DFT results

With PET-OMAD-S (machine-learned potential), we obtain for Mg₄IrAuSn₂ [P6̄m2] an E_f of -0.36 eV/atom.